Calculated properties

PBE0-D3(BJ)//ωB97X-D3(BJ) gives the capture of a free electron by vapor-phase SnH2(C2H4) with dissociation to SnH2⁻ + C2H4 (remark: not checked against measurements) a 0 K thermochemical limit for the reaction of -0.60 eV.
r2SCAN+rVV10 gives the reaction O-Hf(C5H5)(NMe2)2* + HCOOH → O-Hf(C5H5)(NMe2)(O2CH)* + HNMe2 (co-reactant's ligand exchange; following O-H* + HfCp(NMe2)3 → O-Hf(C5H5)(NMe2)2* + HNMe2; the grafted Hf is bonded to one O of the surface) on hydroxylated (101) surface of α-cristobalite SiO2, 4.9 OH nm⁻², all single silanols (1.63 nm² cell) (remark: not checked against measurements) an E_ads of the unreacted molecule (negative = bound) of -0.45 eV, a reaction energy ΔE, separated reactants → separated products of -0.78 eV, a reaction energy from separated reactants to separated products, best site found of -0.96 eV, a reaction energy excluding product desorption (separated reactants to adsorbed products) of -1.43 eV and a desorption energy of the gaseous product of 0.65 eV.
r2SCAN predicts that Sr(Hf) in HfO2 (space group Pca2_1) has a N_unpaired (q = +2) of 0.0, a N_unpaired (q = -1) of 1 and a N_unpaired (q = -2) of 0.0.
HSE06 gives Ni(In) in c-In2O3 (charge -1, spin 1, on the In site with 6 O at a mean 2.18 Å, about S6 symmetry, nucleus: O with 3 In at 2.11 to 2.19 Å and 1 Ni at 2.15 Å, 2.15 Å from the atom with the most spin, mean of 6 alike) a ¹⁷O Fermi contact term of -17.9 MHz, a ¹⁷O anisotropic HFCC A_aniso (A∥ = A_iso + 2A_aniso) of -3.73 MHz, a ¹⁷O NQCC of 1.44 MHz, an asymmetry parameter η of 0.87, a spin density integrated over the atom's Voronoi cell of 0.035 electrons and a Ns↑ − Ns↓ in the atom's PAW sphere of 0.004 electrons.
rev-vdW-DF2 gives BH3(ads) → BH2(ads) + H(ads) on Mo(110) at a (CH3)3CN precoverage of 1.7 nm⁻² (1.75 nm² cell) (remark: not checked against measurements) a reaction energy relative to isolated adsorbed species, without coadsorbate interactions of -0.30 eV.
ωB97M-V//ωB97X-D3(BJ) predicts that gaseous NbH2⁻ (quintet, anion of: niobium dihydride) (remark: the triplet is spin-contaminated, so the true gap may differ much) has a triplet–quintet electronic energy gap, E(triplet) − E(quintet) of 0.35 eV.
LDA predicts that Ca-doped monoclinic ZrO2 (P21/c) with Ca on 3.12% of cation sites and charge-compensating vacancies on 1.56% of O sites (clamped to the polar phase's (111) plane at +3% biaxial strain, in its own lowest orientation, one quasi-random Zr31CaO63 cell) (remark: not checked against measurements) has a film energy relative to the polar orthorhombic phase (Pca2_1) film of -41.2 meV per formula unit.
r2SCAN gives V(O) in cubic Sc2O3 (in its lowest form at each charge) (remark: not checked against measurements) a relaxation volume (charge state +2, electron reservoir at the VBM) of 3.2 Å^3, a ΔV_rel (q = +2, EF = EC) of 5.8 Å^3, a lowest (most negative or least positive) strain derivative of the formation energy among defect orientations, (001) biaxial tension, charge state +2, Fermi level at the valence band maximum of -45 meV/%, an upper bound over defect orientations of the formation energy change per unit tensile biaxial strain in the (001) plane, charge +2, Fermi level at VBM of -35 meV/%, a dE_f/dε for uniaxial stress ∥ [110] (ε > 0 in tension, q = +2, EF = E_VBM, min. over orientations) of -47 meV/% and a max ∂E_form/∂ε for [110] uniaxial stress, tension positive, maximum taken over orientations, charge state q = +2, εF = VBM of 17 meV/%.
r2SCAN+rVV10 gives N on Se's site in free-standing monolayer 1T-PtSe2 a preferred charge state when the Fermi level lies at the middle of the band gap of 0.00 e.
r2SCAN+rVV10 predicts that one CO2 molecule in organosilicate glass (SiCOH) with 25% of the bridging O atoms replaced by CH2 (Si32C16O48H32 supercell) (remark: not checked against measurements; the glass is a bond-switching model; in some cells a lower path may be missing) has a 5-cell median of the bottleneck energy on the easiest permeation path through the glass, relative to the permeant in vacuum of 0.34 eV, a ZPE-corrected Ea for permeation (energy maximum on the lowest-barrier route through the amorphous solid, relative to the free gaseous permeant, median of 5 cells) of 0.37 eV, a median diffusion activation energy ED (5 cells, maximum along the most favourable pathway through the glass, measured from the most stable site) of 0.78 eV and a ZPE-corrected diffusion barrier (highest point on the lowest-barrier path through the glass, relative to the most stable site, median of 5 cells) of 0.79 eV.
ωB97X-D3(BJ) gives the gas-phase reaction Al(CH3CH(CH3)O)(CH3)2 + SiH3NHSiH3 → Al(CH3CH(CH3)O)(N(SiH3)2)(CH3) + CH4 (second reactant: a molecular model of an imide bridge; surface modeled: silicon nitride) a reaction entropy ΔSr (298 K, 1 bar) of -57.1 J/(mol K) and a ZPE contribution to the enthalpy of reaction of 2.3 kJ mol⁻¹.
transition-state theory on rev-vdW-DF2//r2SCAN+rVV10 predicts that the reaction Si2H6(g) + H* → SiH3* + SiH4(g) (exchange with a surface group; the molecule's Si atom gives one of its own H atoms to the leaving group, and takes the surface's) at a surface Ge atom on hydrogen-covered germanium (111) surface (1.25 nm² cell) (remark: not checked against measurements; a higher saddle may lie on the way) has a lg(r/s⁻¹) per free surface site, gas → TS, 1 Torr, 300 °C of -10.1, a lg(r/s⁻¹) per free surface site, gas → TS, 1 Torr, 400 °C of -8.2, a lg(r/s⁻¹) per free surface site, gas → TS, 1 Torr, 500 °C of -6.7, a log10 of the rate constant in s⁻¹ from the adsorbed state at 300 °C of -1.9 and a log10 of the rate constant in s⁻¹ from the adsorbed state at 400 °C of 0.2.
r2SCAN-D4//ωB97X-D3(BJ) gives the gas-phase dissociative ionization e⁻ + SiF(NMe2)2 → SiF(NMe2)⁺ + NMe2 + 2 e⁻ (remark: not checked against measurements) a 0 K thermochemical limit for the reaction of 10.54 eV.
scalar-relativistic r2SCAN gives an isolated pair of neutral Se and Pd atoms (lowest electronic state found, relative to the separate atoms) (remark: not checked against measurements; the basis may hold a barely bound electron too tightly) a pair potential V(r) at r = 0.35 Å of 6430.3 eV.
HSE06-D3//r2SCAN+rVV10 gives Ru(EtCp)2 adsorbed on amorphous InGaZnO4 with 6.9 OH per nm² (coverage 0.86 per nm², intact) (remark: not checked against measurements; one small patch, and a learned potential made the glass; the surface is metastable, as it has a lower form) a binding energy to the surface (negative if bound) of -1.38 eV.
RPBE//rev-vdW-DF2 gives Ta(NH3)Br3* → Ta(NH2)Br3* + H* on the N-terminated ε-TaN(10-11) surface an activation energy from the adsorbed reactant of 1.00 eV.